Calculated properties

M'-type yttrium orthotantalate, neutral Y-on-Ta antisite defect, 24-atom cell / DFT-PBEsol / average displacement of first-nearest-neighbor atoms away from the defect site 0.197 Å / largest host-atom relaxation distance 0.380 Å
elemental cadmium (I4/mmm, no. 139), (100) surface plane, 13.4 Å film / DFT-PBEsol / electron work function 3.95 eV; vs experimental value: Cd (P63/mmc): work function = 4.1 eV (average value)
diamond cubic elemental silicon / DFT-PBE / calculated energy gap 0.58 eV; vs experimental value: band gap = 1.17 eV (0 K)
MoSSe (P-6m2, no. 187), Sb substitutional on Mo (next to 6 S), 1 in 8 / r2SCAN+rVV10 (remark: doubtful) / M_tot per cell 0.157 μ_B / maximum local spin moment 0.046 μ_B